Te migration along Si⁴⁺–N–Si⁴⁺ (N on the O site) in a-SiO₂ (model B, across 1, ∠Si–O–Si = 114°) was studied in PET-MAD (a learned potential), where its energy change in the hop equals 0.0409 eV and its migration barrier equals 0.701 eV. Within PET-MAD (a learned potential), a Σ7 twist (111) grain boundary in Cu with C in hole 1 and C in hole 3 is found to have a segregation energy per defect of -0.216 eV, a boundary energy of 0.191 J/m² and an excess volume of 0.383 Å.